When a dilute Ba solute in tetragonal Mo5Si3 in I4/mcm is calculated with r²SCAN (remark: it replaces Mo; with a chemical potential of -0.31 eV for the replaced atom), the heat of solution from its element is 6.00 eV.
We ran r²SCAN on a dilute Ga solute in SrRh2Ge2 in I4/mmm (remark: it replaces Ge; with a chemical potential of -1.63 eV for the replaced atom) and found that its heat of solution from its element is -1.55 eV.
We ran r²SCAN on a dilute Ti solute on Mo's site in Mo2C in P-31m (remark: with a chemical potential of -0.02 eV for the replaced atom) and found that its heat of solution from its element is -1.60 eV.
We ran r²SCAN on phosphorus dissolved at low concentration in Nb4N5 in I4/m (remark: it replaces Nb; with a chemical potential of -2.73 eV for the replaced atom) and found that its heat of solution from its element is 2.05 eV.
When a dilute Ag solute in B2 NiAl in Pm-3m is calculated with r²SCAN (remark: it replaces Al; with a chemical potential of -1.14 eV for the replaced atom), the heat of solution from its element is 0.82 eV.
We ran r²SCAN on palladium dissolved at low concentration in Co2Al9 in P2_1/c (remark: it replaces Co; with a chemical potential of -1.56 eV for the replaced atom) and found that its heat of solution from its element is -1.91 eV.
We ran r²SCAN on a dilute Si solute in V12Al3C8 in P63/mcm (remark: it replaces Al; with a chemical potential of -0.76 eV for the replaced atom) and found that its heat of solution from its element is -0.63 eV.
We ran r²SCAN on a dilute Si solute in Ti2Ag in I4/mmm (remark: it replaces Ag; with a chemical potential of -0.13 eV for the replaced atom) and found that its heat of solution from its element is -0.77 eV.
When germanium dissolved at low concentration in post-perovskite CaIrO3 is calculated with r²SCAN (remark: it replaces Ir; with a chemical potential of -0.12 eV for the replaced atom), the heat of solution from its element is -2.79 eV.
When gallium dissolved at low concentration in MnCoGe in P3m1 is calculated with r²SCAN (remark: it replaces Ge; with a chemical potential of 0.0 eV for the replaced atom), the heat of solution from its element is -0.09 eV.
We ran r²SCAN on manganese dissolved at low concentration in Zr2Co2In in P4/mbm (remark: it replaces Co; with a chemical potential of -0.11 eV for the replaced atom) and found that its heat of solution from its element is 0.42 eV.
We ran r²SCAN on gallium dissolved at low concentration in NbSiAs in P4/nmm (remark: it replaces Si; with a chemical potential of -0.35 eV for the replaced atom) and found that its heat of solution from its element is -0.04 eV.
When a dilute Mg solute on Nb's site in Nb5N6 in P63/mcm is calculated with r²SCAN (remark: with a chemical potential of -1.92 eV for the replaced atom), the heat of solution from its element is -2.63 eV.
When a dilute Cu solute in TaNiB2 in Pnma is calculated with r²SCAN (remark: it replaces Ni; with a chemical potential of -0.46 eV for the replaced atom), the heat of solution from its element is 0.50 eV.
When barium dissolved at low concentration in 3C-Ag is calculated with r²SCAN (remark: it replaces Ag), the heat of solution from its element is 1.02 eV, the heat of solution at saturation is 2.07 eV, the change of volume is 25.9 Å³ per solute atom and the strongest binding with a neighbouring vacancy is 0.81 eV.
When gold dissolved at low concentration in Cu3AsSe4 in I-42m is calculated with r²SCAN (remark: it replaces As; with a chemical potential of -0.28 eV for the replaced atom), the heat of solution from its element is 0.23 eV.
We ran r²SCAN on arsenic dissolved at low concentration in B20 CoSi (remark: it replaces Si; with a chemical potential of -0.96 eV for the replaced atom) and found that its heat of solution from its element is 0.64 eV.
We ran r²SCAN on gallium dissolved at low concentration in CrB-type YGe (remark: it replaces Ge; with a chemical potential of -0.73 eV for the replaced atom) and found that its heat of solution from its element is -0.54 eV.
When a dilute As solute in Fe3Ge in Pm-3m is calculated with r²SCAN (remark: it replaces Ge; with a chemical potential of -0.2 eV for the replaced atom), the heat of solution from its element is -0.09 eV.
We ran r²SCAN on copper dissolved at low concentration in V2B3 in Cmcm (remark: it replaces V; with a chemical potential of -1.53 eV for the replaced atom) and found that its heat of solution from its element is 1.53 eV.
We ran r²SCAN on gallium dissolved at low concentration in Y3Cu4Ge4 in Immm (remark: it replaces Ge; with a chemical potential of -0.69 eV for the replaced atom) and found that its heat of solution from its element is -0.35 eV.
We ran r²SCAN on a dilute As solute in SrCo2Ge2 in I4/mmm (remark: it replaces Ge; with a chemical potential of -0.37 eV for the replaced atom) and found that its heat of solution from its element is -1.06 eV.
We ran r²SCAN on a dilute W solute in Co2FeAl in Fm-3m (remark: it replaces Fe; with a chemical potential of -0.5 eV for the replaced atom) and found that its heat of solution from its element is 0.26 eV.
When aluminum dissolved at low concentration in C14 NbMn2 is calculated with r²SCAN (remark: it replaces Mn; with a chemical potential of -0.08 eV for the replaced atom), the heat of solution from its element is -1.04 eV.
We ran r²SCAN on palladium dissolved at low concentration in B27 TiSi (remark: it replaces Ti; with a chemical potential of -1.54 eV for the replaced atom) and found that its heat of solution from its element is 0.43 eV.
We ran r2SCAN+rVV10 on silicon dissolved at low concentration in BaAs3 in C2/m (remark: it replaces As; with a chemical potential of -0.2 eV for the replaced atom) and found that its heat of solution from its element is 0.12 eV.
When zinc dissolved at low concentration in Ni3PdSi4 in P2_1/m is calculated with r²SCAN (remark: it replaces Si; with a chemical potential of -0.1 eV for the replaced atom), the heat of solution from its element is 0.02 eV.
We ran r²SCAN on a dilute B solute on N's site in β-V2N in P-31m (remark: with a chemical potential of -3.22 eV for the replaced atom) and found that its heat of solution from its element is -0.99 eV.
We ran r2SCAN+rVV10 on arsenic dissolved at low concentration in HfTe5 in Cmcm (remark: it replaces Te; with a chemical potential of -0.03 eV for the replaced atom) and found that its heat of solution from its element is 0.26 eV.
We ran r²SCAN on aluminum dissolved at low concentration in ZrIn3 in I4/mmm (remark: it replaces In; with a chemical potential of -0.13 eV for the replaced atom) and found that its heat of solution from its element is -0.14 eV.
When chromium dissolved at low concentration in Mg5Pd2 in P6_3/mmc is calculated with r²SCAN (remark: it replaces Pd; with a chemical potential of -1.46 eV for the replaced atom), the heat of solution from its element is 0.87 eV.
When a dilute As solute in Cu2GeTe3 in Imm2 is calculated with r2SCAN+rVV10 (remark: it replaces Te; with a chemical potential of -0.14 eV for the replaced atom), the heat of solution from its element is -0.10 eV.